- (100)-oriented Rb2NiCl5 surface (I4mm, No. 107), thickness t = 7.0 Å: DFT-r2SCAN ionization energy 6.82 eV
- zinc diphosphide (ZnP2) (Pna21, No. 33): r2SCAN+D3(BJ) m_e* 0.48 m₀
- Y2MoWAs6 (Pm, No. 6): MS-B86bl ΔE_f -0.19 eV atom⁻¹
- nickel chloride (NiCl2) (P63mc, No. 186), atomically thin sheet, 2 ML: DFT (LDA) CBM depth below vacuum 5.56 eV
- (110)-oriented Fe4Rh5Zn surface (P4/mmm, No. 123), thickness t = 4.2 Å: DFT-r2SCAN surface energy σ 2.10 J/m2
- AuSb (Fm-3m), (110) surface, 8.0 Å film: PET-MAD-S 1.6 (machine-learned potential) surface energy σ 0.54 J/m2
- (001)-oriented Zr2TiRh3 surface (Immm, No. 71), thickness t = 7.3 Å: DFT-r2SCAN surface energy σ 1.64 J/m2
- ZrAuIn (P-62m), (10-10) surface, 18.7 Å film: DFT-PBEsol electronic density of states near the Fermi level (within about 0.2 eV) 0.704 states/eV per atom